Simulation summary

orthorhombic ordered Mg$_{0.5}$Cd$_{0.5}$Se in Pmc2$_1$, 300 K | r2SCAN+rVV10 | median mean free path of heat carriers: 76 nm | median phonon group velocity (heat-carrying modes): 1.7 km/s | median τ of heat-carrying phonons: 42 ps
orthorhombic Ba$_2$Mn$_2$O$_5$ in Pbam, 300 K | r2SCAN+U | median mean free path of heat carriers: 48 nm | median phonon group velocity (heat-carrying modes): 3.1 km/s | median τ of heat-carrying phonons: 13 ps
tetragonal Li$_2$SrSnS$_4$ in I-42m, 300 K | r2SCAN | median mean free path of heat carriers: 17 nm | median phonon group velocity (heat-carrying modes): 2.4 km/s | median τ of heat-carrying phonons: 6.4 ps
Sr2FeAl3O8 in P21, at 300 K | r2SCAN+U | median mean free path of heat carriers: 30 nm | median phonon group velocity (heat-carrying modes): 2.9 km/s | median τ of heat-carrying phonons: 9.5 ps
NZP-type BaTi$_4$(PO$_4$)$_6$, 300 K | r2SCAN | median mean free path of heat carriers: 3.4 nm | median phonon group velocity (heat-carrying modes): 2.4 km/s | median τ of heat-carrying phonons: 1.6 ps
monoclinic TiGeTe$_6$ in C2/m, 300 K | r2SCAN+rVV10 | median mean free path of heat carriers: 25 nm | median phonon group velocity (heat-carrying modes): 1.4 km/s | median τ of heat-carrying phonons: 14 ps
orthorhombic FeAl$_6$ in Cmcm, 300 K | r2SCAN | median mean free path of heat carriers: 11 nm | median phonon group velocity (heat-carrying modes): 3.8 km/s | median τ of heat-carrying phonons: 2.5 ps
cubic Sr$_2$FeAsO$_6$ in Fm-3m, 600 K | r2SCAN+U | median mean free path of heat carriers: 2.5 nm | median phonon group velocity (heat-carrying modes): 3.7 km/s | median τ of heat-carrying phonons: 0.95 ps
cubic FrCaH$_3$ in Pm-3m, 300 K | r2SCAN | median mean free path of heat carriers: 18 nm | median phonon group velocity (heat-carrying modes): 2.1 km/s | median τ of heat-carrying phonons: 21 ps
RbTmO2 in R-3m, at 600 K | r2SCAN | median mean free path of heat carriers: 8.8 nm | median phonon group velocity (heat-carrying modes): 2.5 km/s | median τ of heat-carrying phonons: 3.7 ps
triclinic ZnIn$_2$Se$_3$S in P1, 600 K | r2SCAN+rVV10 | median mean free path of heat carriers: 40 nm | median phonon group velocity (heat-carrying modes): 1.9 km/s | median τ of heat-carrying phonons: 17 ps
IrGe in Pnma, at 600 K | r2SCAN | median mean free path of heat carriers: 13 nm | median phonon group velocity (heat-carrying modes): 2.2 km/s | median τ of heat-carrying phonons: 5.3 ps